Computed values

| compound | space group | method | remark | energy of mixing from InGaN2 and InGaAs2 in the Pmc21 structure [meV/atom] |
|---|---|---|---|---|
| AsGa₂In₂N₃ | Pm | AM05 | doubtful: it includes the strain energy of another functional's geometry | 220.7 |